| crystal | space group | system | theory | result |
|---|---|---|---|---|
| Ni19Ge12 | C2 | (110) surface, ending in Ni5Ge3 over NiGe and, on the other side, ending in Ni6Ge2 over NiGe2 | r²SCAN | averaged surface energy E_surf 1.48 J/m²; mean surface stress (fxx + fyy)/2 (tension positive) 2.4 N/m |
| Pd1 Pt1 Zn1 | Pm | (001) slab, top layer Zn, then Pt and, on the other side, top layer PdPt, then Zn and Pd | r²SCAN | averaged surface energy E_surf 1.41 J/m²; mean surface stress (fxx + fyy)/2 (tension positive) 3.0 N/m |
| dimolybdenum nitride | Pbcn | (100) slab, top layer 2 Mo, then N and, on the other side, top layer N, then 2 Mo | r²SCAN | averaged surface energy E_surf 2.47 J/m²; mean surface stress (fxx + fyy)/2 (tension positive) 1.4 N/m |
| zeta phase FeZn13 | - | (001) slab, top layer half a plane of Zn, then Zn and Zn and, on the other side, top layer half a plane of Zn, then 2 Zn | r²SCAN | averaged surface energy E_surf 1.05 J/m²; mean surface stress (fxx + fyy)/2 (tension positive) 1.0 N/m |
| CmPt2 | Fd-3m | (100) slab, top layer 2 Pt, then Cm and, on the other side, top layer Cm, then 2 Pt | r²SCAN | averaged surface energy E_surf 1.74 J/m²; mean surface stress (fxx + fyy)/2 (tension positive) 1.7 N/m |
| In2 N1 Zr6 | Fm-3m | (100) slab, top layer Zr2In2, then Zr4N and, on the other side, top layer Zr4N, then Zr2In2 | r²SCAN | averaged surface energy E_surf 1.56 J/m²; mean surface stress (fxx + fyy)/2 (tension positive) 2.3 N/m |
| lead(II) zirconate | I4/mcm | (001) slab, top layer PbO, then ZrO2 and, on the other side, top layer ZrO2, then PbO | r²SCAN | averaged surface energy E_surf 0.94 J/m²; mean surface stress (fxx + fyy)/2 (tension positive) 1.2 N/m |
| Mg3Mn2Al18 | Fd-3m | (100) surface, ending in 4 Al over Al and, on the other side, ending in 2 Al over MgAl4 | r²SCAN | averaged surface energy E_surf 1.04 J/m²; mean surface stress (fxx + fyy)/2 (tension positive) 2.2 N/m |
| Ca2 Ni1 Sn6 | Amm2 | (100) slab, top layer half a plane of Ca2Sn2, then NiSn4 | r²SCAN | averaged surface energy E_surf 0.82 J/m²; mean surface stress (fxx + fyy)/2 (tension positive) 0.6 N/m |
| Ir2 Mg1 Ru1 Y3 Zn2 | Amm2 | (011) slab, top layer Mg, then YRuZn and, on the other side, top layer Ir, then Y | r²SCAN | averaged surface energy E_surf 1.39 J/m²; mean surface stress (fxx + fyy)/2 (tension positive) 1.3 N/m |
| niobium triselenide | P2_1/m | (001) slab, top layer Se, then 2 Se and Nb and, on the other side, top layer Se, then Se and Se | r2SCAN+rVV10 | averaged surface energy E_surf 0.38 J/m²; mean surface stress (fxx + fyy)/2 (tension positive) 0.3 N/m |
| Ca2 Fe1 O6 Rh1 | P-1 | (010) slab, top layer CaO (out of CaO2), then O, Fe, O, CaO2 and Rh and, on the other side, top layer O (out of CaO2), then Rh | r²SCAN | averaged surface energy E_surf 1.17 J/m²; mean surface stress (fxx + fyy)/2 (tension positive) 0.7 N/m |
| Fe7Si | I4/mmm | (110) surface, ending in Fe3Si over 4 Fe and, on the other side, ending in 4 Fe over Fe3Si | r²SCAN | averaged surface energy E_surf 2.39 J/m²; mean surface stress (fxx + fyy)/2 (tension positive) 2.4 N/m |
| Pt2 Si2 Sm1 | P4/nmm | (101) slab, top layer PtSi, then PtSi and PtSi and, on the other side, top layer 2 Sm, then PtSi | r²SCAN | averaged surface energy E_surf 1.53 J/m²; mean surface stress (fxx + fyy)/2 (tension positive) 1.3 N/m |
| chalcopyrite CuBSe2 | - | (101) slab, top layer Cu, then Se and, on the other side, top layer Se, then B | r²SCAN | averaged surface energy E_surf 0.48 J/m²; onset of empty surface states below the bulk CB edge 0.32 eV; mean surface stress (fxx + fyy)/2 (tension positive) -0.2 N/m |
| La1 Mg1 O6 Sr1 Ta1 | Pc | (10-1) slab, top layer half a plane of O, then O, O, SrLaMgTa, O, 2 O and O and, on the other side, top layer O, then half a plane of O and O | r²SCAN | averaged surface energy E_surf 1.43 J/m²; mean surface stress (fxx + fyy)/2 (tension positive) 0.3 N/m |